DFT results

## tetragonal MnNi2AuN (P4/mmm, No. 123)
r2SCAN results
unscreened plasma energy of free electrons: 2.92 eV
sunlight absorbed by an opaque piece: 49 %
daylight through a 10 nm film: 26 %
mean interband ε2 from 800 to 2500 nm: 28